DFT results

## ScPtSi (space group P6̄m2)
DFT-r2SCAN results
mean interband ε2 from 800 to 2500 nm: 19

## BiCuIrO₅ (space group P1̄)
r2SCAN+U results
energy of formation: -1.03 eV/atom

## K₂Pu₃O₈(TeO₃)₂ (space group P1̄)
r2SCAN+U results
field gradient Vzz (K): -0.95 ×10²¹ V/m²
field gradient's asymmetry (K): 0.71
quadrupole coupling size (K): 1.39 MHz
highest NQR line (K): 0.751 MHz
field gradient Vzz (Te): -46.7 ×10²¹ V/m²
field gradient's asymmetry (Te): 0.23

## Mn₂VSn (space group Fm3̄m)
DFT-r2SCAN results
mean Bader basin volume (Mn): 14.2 Å³
mean Bader basin volume (V): 13.4 Å³
mean Bader basin volume (Sn): 22.3 Å³